Calculated properties

| crystal | space group | case | theory | remark | result |
|---|---|---|---|---|---|
| Zr(10$\bar{1}$1) surface | P6$_3$/mmc | 17.3 Å slab, relaxed in the 1×1 cell, cut between atomic planes 2.06 Å apart, for the outermost Zr atom | r2SCAN meta-GGA | r2SCAN probably overstates the clean faces' magnetism | outward displacement from the bulk site -0.10 Å; lateral displacement from the bulk site 0.07 Å; shortest Zr-Zr distance 3.102 Å; atomic magnetic moment 0.20 μB |
| baddeleyite (ZrO$_2$) | - | titanium atom occupying a zirconium lattice site adjacent to a silicon atom occupying a zirconium lattice site, charge -1, spin 1/2, about C1 symmetry, nucleus: Zr with 7 O at 2.06 to 2.29 Å, 3.34 Å from the atom with the most spin | DD-PBE0 on HSE06 geometries | hardly checked against measurements for such a metal; the isotropic part lacks core polarization | axial ⁹¹Zr hyperfine coupling b (A∥ = a + 2b) 0.36 MHz |
| HfSiO4 | I41/amd | Sb on Hf's site, charge 0, spin 1/2, about D2d symmetry, nucleus: O with 1 Si at 1.63 Å, 1 Sb at 2.15 Å and 1 Hf at 2.23 Å, 2.15 Å from the atom with the most spin, mean of 4 alike | HSE06 hybrid DFT | this charge is never the stable one | isotropic ¹⁷O hyperfine coupling a -88.1 MHz; axial ¹⁷O hyperfine coupling b (A∥ = a + 2b) -13.8 MHz; net spin on the atom (in its Voronoi cell) 0.086 electrons; net s spin on the atom (in its PAW sphere) 0.010 electrons; net p spin on the atom (in its PAW sphere) 0.069 electrons |
| P42/nmc-phase HfO$_2$ whose cation sites are 6.25% Sr and whose O sites are 3.12% vacant, the vacancies compensating the dopant | - | clamped to the polar phase's (001) plane at 0% biaxial strain, in its own lowest orientation, one quasi-random Hf30Sr2O62 cell | DFT-LDA | the same calculation in r2SCAN+rVV10 missed its lab check; the tetragonal cell is distorted, and is tetragonal only on average | energy relative to the polar Pca21 film -5.3 meV per formula unit |
| Au-Al compound AuAl$_2$ | Fm$\bar{3}$m | vacancy-mediated antimony diffusion, on Al's site, paired with a vacancy of Al | RPBE on r²SCAN geometries | not checked against measurements; activation energies built on it missed their lab check | migration barrier (in all three dimensions) 0.97 eV; top of the highest hop in which the guest moves (above the lowest guest-vacancy pair) 0.97 eV |
| Nb-Al compound NbAl$_3$ | I4/mmm | Be solute, rich limits set by the pure elements or spontaneous vacancies, ignoring other compounds | r2SCAN meta-GGA | this method missed its lab check | equilibrium activation energy of diffusion by Al vacancies, from its most stable site (Nb-rich) 3.15 eV; equilibrium activation energy of diffusion by Al vacancies, from its most stable site (Al-rich) 3.79 eV |
| single tungsten adatom on the (100) surface of copper with quarter-monolayer carbon coverage | - | - | RPBE | the same calculation in r2SCAN+rVV10 missed its lab check on metal adatoms; a lower site may have been missed; the adatom is metastable, as it's lower once it enters or rearranges the surface; functionals disagree on its spin; the added element's arrangement is assumed | adsorption energy from the free atom (negative if bound) -4.605 eV |
| pristine ($\bar{1}$11) facet of m-HfO$_2$ | - | one impact of a neutral 50 eV Ar atom, incident at 75° from the normal, on a line that passes 1.67 Å from Hf 0.9 Å below the top and 1.94 Å from O 0.4 Å below the top, slab at 0 K, depths below the host's highest atom, negative above it | r²SCAN molecular dynamics | one trajectory, not a mean | depth of the projectile (at 25.9 fs) -2.14 Å; depth of the projectile (at 30.1 fs) -1.97 Å; depth of the projectile (at 55.3 fs) -1.05 Å; depth of the projectile (at 61.4 fs) -0.92 Å; depth of the projectile (at 77.2 fs) -1.16 Å; depth of the projectile (at 107.4 fs) -2.18 Å |
| H:Si(100)-2×1 with both atoms of every dimer singly terminated | - | reaction Si-H* + AlCl3 → Si-Cl* + AlHCl2 (ligand's swap with surface hydrogen), 1.18 nm² cell | r²SCAN+rVV10 | not checked against measurements | adsorption energy before reaction (negative if bound) -0.75 eV; reaction energy (from the separated reactants to the separated products) 0.61 eV; reaction energy (from the separated reactants to the adsorbed products, before desorption) -0.22 eV; desorption energy of the gaseous product 0.82 eV |
| titanium aluminum nitride Ti$_2$AlN | P6$_3$/mmc | MAX-phase structure, in tension along [2-1-10], other stresses relaxed | r2SCAN meta-GGA | past the first instability in r2SCAN | lowest phonon frequency (over a small supercell's wavevectors without the translations, negative if imaginary, at 20% tensile strain) -2.07 THz; lowest phonon frequency (over a small supercell's wavevectors without the translations, negative if imaginary, at 22.5% tensile strain) -3.44 THz |
| CdI2-type HfS$_2$ | - | sodium atom occupying a hafnium lattice site | DD-RSH-CAM | - | transition level above valence band (+1/-3) 0.68 eV; transition level below conduction band (+1/-3) 1.38 eV |
| Ge(100)-(2×1) passivated with one H per dimer atom, in which 1.6 H/nm² have been swapped for Cl | - | removal of one surface atom as GeCl(g), 1.28 nm² cell | RPBE//r²SCAN+rVV10 | not checked against measurements; an upper bound | removal energy (at the easiest site found, with any ligands taken from the surface) 3.80 eV |
| Ru-Al compound RuAl | Pm$\bar{3}$m | vacancy-mediated indium diffusion, on Ru's site, paired with a vacancy of Ru | RPBE on r²SCAN geometries | not checked against measurements | solute-vacancy binding energy (positive if they attract) 0.22 eV |
| gaseous Se(NH2)2 | - | name: diamidoselenium | binary-encounter-Bethe (BEB) theory on G0W0 levels//ωB97X-D3(BJ) | not checked against measurements | electron-impact ionization rate coefficient (Maxwellian electrons, kT = 2 eV) 4.9e-16 m³/s; electron-impact ionization rate coefficient (Maxwellian electrons, kT = 3 eV) 3.3e-15 m³/s; electron-impact ionization rate coefficient (Maxwellian electrons, kT = 5 eV) 1.8e-14 m³/s; electron-impact ionization rate coefficient (Maxwellian electrons, kT = 10 eV) 8e-14 m³/s |
| thermal ALD of Mo on Mo(110) from Mo(PhMe)2, then O2, then H2 | - | doses: 10 Pa for 2 s then 100 Pa for 10 s then 100 Pa for 10 s, with 5 s purges | a mean-field microkinetic model on optB88-vdW//rev-vdW-DF2 (worse than guessing on published processes) | this model missed its lab check; depends on steps whose barriers are unknown; the model has no sink for the precursor's carbon, so any that stays limits growth; saturation is unsure, as dense layers rebuild the surface; self-limited growth | net Mo growth per cycle (400 °C) 1.1 atoms/nm² |
| gas-phase reaction TaH$_2$Cl$_3$ + H$_2$ → TaH$_3$Cl$_2$ + HCl | - | - | transition-state theory with Eckart tunneling on PBE0-D3(BJ)//ωB97X-D3(BJ) | the same calculation in ωB97M-V missed its lab check on rates | log10 of the rate constant in cm³ molecule⁻¹ s⁻¹ (100 °C, high-pressure limit) -29.5; log10 of the rate constant in cm³ molecule⁻¹ s⁻¹ (200 °C, high-pressure limit) -25.6; log10 of the rate constant in cm³ molecule⁻¹ s⁻¹ (300 °C, high-pressure limit) -23.1; log10 of the rate constant in cm³ molecule⁻¹ s⁻¹ (400 °C, high-pressure limit) -21.3 |
| amorphous In-Ga oxide (In:Ga = 1:2) | - | O atom (bonded to 3 Ga; 2.76 Å from the defect) at an O vacancy holding one H (charge -1; as H on metal; the missing O was bonded to 2 In and 2 Ga; nearest metals In at 1.8 Å, Ga at 2.0 Å, In at 2.1 Å, Ga at 2.5 Å and Ga at 3.7 Å) | r2SCAN meta-GGA | such values missed their lab check; a learned potential made the glass; metals trap two of the electrons, and in HSE06 such forms are almost never as stable as charge +1 | quadrupole coupling C_Q of ¹⁷O 3.71 MHz; field-gradient asymmetry η 0.85 |
| α-cristobalite SiO2(101) with 4.9 single silanols per nm² | - | band of the antisymmetric Ir-C stretch of CH bonded to two C and Ir (mixed with the skeletal bend at CH bonded to two C and Ir; one mode per cell) at the reacting site after the step O-H* + Ir(MeCp)(chd) → O-Ir(chd)* + MeCpH (chd = 1,3-cyclohexadiene), 1.6 nm² cell | rev-vdW-DF2 | the product may have lower forms | mean length of the stretching bonds 2.091 Å |
| amorphous Ta$_3$N$_5$ network | - | reaction Ta-N + HCl → Ta-Cl + H-N of one molecule with one Ta-N bond, at one 1.89 Å bond picked for a low transition state, with the attacked Ta bonded to 5 N, and the leaving N to 3 Ta at angles of 93° and 172° to the bond | PBE0-D3(BJ) on r²SCAN+rVV10 geometries | the same calculation in r2SCAN+rVV10 missed its lab check on reaction energies; a learned potential made the glass; other bonds change too; the search is unsure in glasses with a metal; the molecule splits at another bond first; the attacked bond doesn't fully break | reaction energy (from the free gas and the empty glass, negative if favourable) -0.08 eV |
| InSb (F-43m) with Zn on 1.56% of the In sites (2.3×10²⁰ cm⁻³) | - | periodic array of neutral dopants, at the undoped r2SCAN+rVV10 lattice, no spin-orbit coupling | LAK on r²SCAN geometries | the same calculation in HSE06 missed its lab check | calculated change in the band gap on doping (between the host-like band edges) -0.007 eV |
| amorphous Ga-Zn-O with Ga:Zn = 1:5 | - | O atom (neighbours Zn at 1.97 Å (which has 3 O), Zn at 1.98 Å (4 O), Zn at 1.98 Å (3 O), Zn at 1.98 Å (4 O); 2.65 Å from the defect) at an O vacancy (charge 0; the missing O was bonded to 4 Zn; nearest metals Zn at 1.5 Å, Zn at 1.8 Å, Zn at 1.9 Å, Zn at 2.5 Å and Zn at 3.3 Å) | r2SCAN meta-GGA | such values missed their lab check; a learned potential made the glass | quadrupole coupling C_Q of ¹⁷O -3.72 MHz; field-gradient asymmetry η 0.72 |
| bond scission step Si(CH$_3$)$_3$(OC(CH$_3$)(CHC(CH$_3$)(O)))(ad) → Si(CH$_3$)$_2$(OC(CH$_3$)(CHC(CH$_3$)(O)))(ad) + CH$_3$(ad) at the (111) face of Ni | - | - | harmonic transition-state theory on rev-vdW-DF2 | this method missed its lab check on barriers | log10 of the forward rate constant in s⁻¹ (200 °C) 0.9; log10 of the forward rate constant in s⁻¹ (300 °C) 2.8; log10 of the forward rate constant in s⁻¹ (400 °C) 4.2; log10 of the backward rate constant in s⁻¹ (300 °C, per site at unit coverages) -0.5; log10 of the reaction probability per collision from the gas (300 °C) -1.2 |
| Sc-substituted Zn$_{0.67}$Mg$_{0.33}$O in the rocksalt structure (cation-site occupancy: 8.33% Sc, 4.17% compensating vacancies) | - | stress-free, one quasi-random Zn26Mg16Sc4O48 cell | r²SCAN+rVV10 | - | effective coordination number of Zn 5.9; mean bond length of Zn 2.122 Å; effective coordination number of Mg 5.9; mean bond length of Mg 2.106 Å; effective coordination number of Sc 5.9; mean bond length of Sc 2.105 Å |
| wurtzite GaN | P63mc | Be on Ga's site next to Ge on Ga's site, charge 0, atom: Be with 4 N at 1.79 to 1.93 Å, part of the defect | r²SCAN ΔSCF | such values missed their lab check, which had only other elements; functionals differ on Be's initial-state shifts | initial-state part of the Be 1s shift (relative to Be on Ga's site at charge -1) 0.47 eV; final-state (screening) part of the Be 1s shift (relative to Be on Ga's site at charge -1) 0.05 eV |
| tungsten carbide WC | P$\bar{6}$m2 | WC-type structure, in shear on (10-11) along [-12-10], other stresses relaxed | r2SCAN meta-GGA | - | distance between the W-C neighbours that the load stretches most (at 0% shear strain) 2.199 Å; distance between the W-C neighbours that the load stretches most (at 1.4% shear strain) 2.211 Å; distance between the W-C neighbours that the load stretches most (at 3.5% shear strain) 2.231 Å; distance between the W-C neighbours that the load stretches most (at 7% shear strain) 2.269 Å; distance between the W-C neighbours that the load stretches most (at 10.5% shear strain) 2.316 Å; distance between the W-C neighbours that the load stretches most (at 14% shear strain) 2.373 Å |
| AA-stacked bilayer 1T-CdCl$_2$ | - | sites lettered from the bottom, anions in capitals | HSE06 on r²SCAN+rVV10 geometries | not checked against measurements | calculated band gap 5.22 eV |
| first TS of OH⁻ cleaving the Si–Ge bond of SiH(GeH$_3$)$_2$–GeH$_3$, a SiGe cluster, with N(CH$_3$)$_4$⁺ present, in aqueous solution | - | 3 further explicit waters, etchant at 1 mol/L, its parts already together, associative path; at this point: Si-O forms | B3LYP-D4/C-PCM | - | Si-Ge distance (bond to the leaving group) 2.384 Å; magnitude of the imaginary frequency 118 cm-1; Si-O distance (forming bond) 2.418 Å; angle between the forming bond and the bond to the leaving group 82 degrees |
| tantalum silicide TaSi$_2$ | P6$_2$22 | vacancy-mediated chromium diffusion, on Ta's site, paired with a vacancy of Ta | r2SCAN meta-GGA | not checked against measurements; an upper bound; a lower path may be missing; activation energies built on it missed their lab check | migration barrier (along [010]) 5.62 eV; upper bound on the migration barrier (in all three dimensions) 5.79 eV; top of the highest hop in which the guest moves (above the lowest guest-vacancy pair) 5.57 eV |
| GaP(001) in its 2×4 mixed-dimer structure, otherwise bare | - | reaction AsH2C(CH3)3(g) + CH3* → AsHC(CH3)3* + CH4(g) (exchange with a surface group; the molecule's H atom bonds to the surface group's C atom, and the rest of the molecule stays on the surface) at a surface Ga atom, a neighbouring P bears H, 2.36 nm² cell | RPBE//r²SCAN+rVV10 | not checked against measurements | adsorption energy before reaction (negative if bound) -0.06 eV; reaction energy (from the separated reactants to the separated products) -0.41 eV; reaction energy (from the separated reactants to the adsorbed products, before desorption) -0.36 eV; desorption energy of the gaseous product -0.05 eV |
| rutile GeO$_2$ | - | gallium atom occupying a germanium lattice site, charge 0, spin 1/2, about Cs symmetry, nucleus: Ge with 6 O at 1.83 to 1.97 Å, 1.97 Å from the atom with the most spin | HSE06 hybrid DFT | the isotropic part lacks core polarization | isotropic ⁷³Ge hyperfine coupling a 6.97 MHz; axial ⁷³Ge hyperfine coupling b (A∥ = a + 2b) 0.26 MHz |
| x = 1.75 composition of a-SiOₓ modeled by Si$_{40}$O$_{70}$ | - | reaction Si-O + H2 → Si-H + H-O of one molecule with one Si-O bond, at one 1.62 Å bond picked as typical, with the attacked Si bonded to 4 O, and the leaving O to 2 Si at an angle of 125° to the bond | rev-vdW-DF2 on r²SCAN+rVV10 geometries | the same calculation in r2SCAN+rVV10 missed its lab check on reaction energies; the glass is a bond-switching model | reaction energy (from the free gas and the empty glass, negative if favourable) 1.61 eV |
| reaction SiH2I2* → SiH2I* + I* on Si-terminated IrSi(011) (axes b < a < c) precovered with 2.5 CH2CHCH2 per nm² | - | 1.57 nm² cell | r²SCAN+rVV10//rev-vdW-DF2 | not checked against measurements; it may split as it lands | reaction energy (each species adsorbed separately) -2.39 eV |